Computed values

1. SiMeCl3 adsorbed on Ir(111), with a quarter layer of O in fcc hollows (2×2), undissociated, 0.98 molecules/nm²: rev-vdW-DF2 (remark: at best metastable, as a reacted form is lower in r2SCAN+rVV10) shortest bond from adsorbate Cl to surface Ir 2.68 Å